BaAuScSe₂S (Cmcm, #63), 197Au nuclear gamma resonance (NGR) spectrum by r²SCAN → Au quadrupole splitting -0.45 mm/s, electric field gradient Vzz at Au -4.14 ×10²¹ V/m², electric field gradient asymmetry η at the gold nucleus 0.41
KAuSe5 (Ibam), 197Au Mössbauer spectrum by r2SCAN+rVV10 → Au quadrupole splitting -4.54 mm/s, electric field gradient Vzz at Au -42.7 ×10²¹ V/m², electric field gradient asymmetry η at the gold nucleus 0.07
AgIrF₆ (R3̄, #148), 193Ir nuclear gamma resonance (NGR) spectrum by r²SCAN → Ir quadrupole splitting 5.58 mm/s, electric field gradient Vzz at Ir 36.0 ×10²¹ V/m², electric field gradient asymmetry η at the iridium nucleus 0.15
Ca₈AuSb₅ (I4̄, #82), 197Au nuclear gamma resonance (NGR) spectrum by r2SCAN+rVV10 → Au quadrupole splitting -0.45 mm/s, electric field gradient Vzz at Au -4.22 ×10²¹ V/m², electric field gradient asymmetry η at the gold nucleus 0.00
Ba₂AuZn (Amm2, #38), 197Au nuclear gamma resonance (NGR) spectrum by r²SCAN → Au quadrupole splitting -2.17 mm/s, electric field gradient Vzz at Au -17.9 ×10²¹ V/m², electric field gradient asymmetry η at the gold nucleus 0.96
Ba₂IrPt₃Sb₄ (P4̄m2, #115), 193Ir nuclear gamma resonance (NGR) spectrum by r²SCAN → Ir quadrupole splitting 0.47 mm/s, electric field gradient Vzz at Ir 3.04 ×10²¹ V/m², electric field gradient asymmetry η at the iridium nucleus 0.00
Nd₅Ir₂ (C2/c, #15), 193Ir nuclear gamma resonance (NGR) spectrum by r²SCAN → Ir quadrupole splitting 3.55 mm/s, electric field gradient Vzz at Ir 21.0 ×10²¹ V/m², electric field gradient asymmetry η at the iridium nucleus 0.77
TlAuSnS₃ (P2₁/m, #11), 197Au nuclear gamma resonance (NGR) spectrum by r2SCAN+rVV10 → Au quadrupole splitting -5.13 mm/s, electric field gradient Vzz at Au -48.4 ×10²¹ V/m², electric field gradient asymmetry η at the gold nucleus 0.03
Sr2AuSn3 (Cm), 197Au Mössbauer spectrum by r²SCAN → Au quadrupole splitting -0.78 mm/s, electric field gradient Vzz at Au -7.13 ×10²¹ V/m², electric field gradient asymmetry η at the gold nucleus 0.40
Sr₃Au₆Ge₂Si (P3̄m1, #164), 197Au nuclear gamma resonance (NGR) spectrum by r²SCAN → Au quadrupole splitting -3.72 mm/s, electric field gradient Vzz at Au -35.1 ×10²¹ V/m², electric field gradient asymmetry η at the gold nucleus 0.03
Ni2IrZn (Cm), 193Ir Mössbauer spectrum by r²SCAN → Ir quadrupole splitting -0.66 mm/s, electric field gradient Vzz at Ir -4.23 ×10²¹ V/m², electric field gradient asymmetry η at the iridium nucleus 0.28
IrGe₂ (Pnnm, #58), 193Ir nuclear gamma resonance (NGR) spectrum by r²SCAN → Ir quadrupole splitting -2.36 mm/s, electric field gradient Vzz at Ir -14.1 ×10²¹ V/m², electric field gradient asymmetry η at the iridium nucleus 0.72
BaMgIrGa2 (P4/mmm), 193Ir Mössbauer spectrum by r²SCAN → Ir quadrupole splitting 0.92 mm/s, electric field gradient Vzz at Ir 5.97 ×10²¹ V/m², electric field gradient asymmetry η at the iridium nucleus 0.00
YAuSb (P3m1, #156), 197Au nuclear gamma resonance (NGR) spectrum by r2SCAN+rVV10 → Au quadrupole splitting 1.17 mm/s, electric field gradient Vzz at Au 11.1 ×10²¹ V/m², electric field gradient asymmetry η at the gold nucleus 0.00
CaMgAu₂Ga₂ (P3̄m1, #164), 197Au nuclear gamma resonance (NGR) spectrum by r²SCAN → Au quadrupole splitting 2.17 mm/s, electric field gradient Vzz at Au 20.5 ×10²¹ V/m², electric field gradient asymmetry η at the gold nucleus 0.00
Sr₂CaAuN (P4/mmm, #123), 197Au nuclear gamma resonance (NGR) spectrum by r2SCAN+rVV10 → Au quadrupole splitting 0.80 mm/s, electric field gradient Vzz at Au 7.59 ×10²¹ V/m², electric field gradient asymmetry η at the gold nucleus 0.00
La₃Mg₃IrPt₂ (P6̄2m, #189), 193Ir nuclear gamma resonance (NGR) spectrum by r²SCAN → Ir quadrupole splitting 0.50 mm/s, electric field gradient Vzz at Ir 3.27 ×10²¹ V/m², electric field gradient asymmetry η at the iridium nucleus 0.00
Ag₆Au₂Al (C2/m, #12), 197Au nuclear gamma resonance (NGR) spectrum by r²SCAN → Au quadrupole splitting -0.36 mm/s, electric field gradient Vzz at Au -3.42 ×10²¹ V/m², electric field gradient asymmetry η at the gold nucleus 0.13
Zr₄Ag₃Au (P4mm, #99), 197Au nuclear gamma resonance (NGR) spectrum by r²SCAN → Au quadrupole splitting -1.59 mm/s, electric field gradient Vzz at Au -15.0 ×10²¹ V/m², electric field gradient asymmetry η at the gold nucleus 0.00
BaIr₄As₁₂ (Im3̄, #204), 193Ir nuclear gamma resonance (NGR) spectrum by r²SCAN → Ir quadrupole splitting -0.17 mm/s, electric field gradient Vzz at Ir -1.08 ×10²¹ V/m², electric field gradient asymmetry η at the iridium nucleus 0.00
LaAuZn₁₁ (C2/m, #12), 197Au nuclear gamma resonance (NGR) spectrum by r²SCAN → Au quadrupole splitting 0.53 mm/s, electric field gradient Vzz at Au 4.32 ×10²¹ V/m², electric field gradient asymmetry η at the gold nucleus 0.99
HfIrAu (I4mm, #107), 197Au nuclear gamma resonance (NGR) spectrum by r²SCAN → Au quadrupole splitting -2.42 mm/s, electric field gradient Vzz at Au -22.8 ×10²¹ V/m², electric field gradient asymmetry η at the gold nucleus 0.00
NiAuSn₂ (P3̄m1, #164), 197Au nuclear gamma resonance (NGR) spectrum by r²SCAN → Au quadrupole splitting -2.52 mm/s, electric field gradient Vzz at Au -23.8 ×10²¹ V/m², electric field gradient asymmetry η at the gold nucleus 0.00
Mg₃WIr₄ (P4/mmm, #123), 193Ir nuclear gamma resonance (NGR) spectrum by r²SCAN → Ir quadrupole splitting 0.37 mm/s, electric field gradient Vzz at Ir 2.38 ×10²¹ V/m², electric field gradient asymmetry η at the iridium nucleus 0.28
Na₂IrTeO₆ (R3, #146), 193Ir nuclear gamma resonance (NGR) spectrum by r²SCAN → Ir quadrupole splitting -4.91 mm/s, electric field gradient Vzz at Ir -30.6 ×10²¹ V/m², electric field gradient asymmetry η at the iridium nucleus 0.50
Sc₃AuN (Imma, #74), 197Au nuclear gamma resonance (NGR) spectrum by r²SCAN → Au quadrupole splitting -1.23 mm/s, electric field gradient Vzz at Au -11.6 ×10²¹ V/m², electric field gradient asymmetry η at the gold nucleus 0.06
YIr₂O₆ (P3̄1m, #162), 193Ir nuclear gamma resonance (NGR) spectrum by r²SCAN → Ir quadrupole splitting 0.85 mm/s, electric field gradient Vzz at Ir 5.53 ×10²¹ V/m², electric field gradient asymmetry η at the iridium nucleus 0.00
Nb₂IrGa (Pmmm, #47), 193Ir nuclear gamma resonance (NGR) spectrum by r²SCAN → Ir quadrupole splitting -2.27 mm/s, electric field gradient Vzz at Ir -14.5 ×10²¹ V/m², electric field gradient asymmetry η at the iridium nucleus 0.30
CaAg₂Au (Cmcm, #63), 197Au nuclear gamma resonance (NGR) spectrum by r²SCAN → Au quadrupole splitting 1.75 mm/s, electric field gradient Vzz at Au 16.4 ×10²¹ V/m², electric field gradient asymmetry η at the gold nucleus 0.16
Nb₄AuGeC₂ (P6̄m2, #187), 197Au nuclear gamma resonance (NGR) spectrum by r²SCAN → Au quadrupole splitting -3.73 mm/s, electric field gradient Vzz at Au -35.2 ×10²¹ V/m², electric field gradient asymmetry η at the gold nucleus 0.00
NbNiAuZn (P4mm, #99), 197Au nuclear gamma resonance (NGR) spectrum by r²SCAN → Au quadrupole splitting -0.35 mm/s, electric field gradient Vzz at Au -3.30 ×10²¹ V/m², electric field gradient asymmetry η at the gold nucleus 0.00
SrAuZn2In (I4mm), 197Au Mössbauer spectrum by r²SCAN → Au quadrupole splitting 0.00 mm/s, electric field gradient Vzz at Au 0.035 ×10²¹ V/m², electric field gradient asymmetry η at the gold nucleus 0.00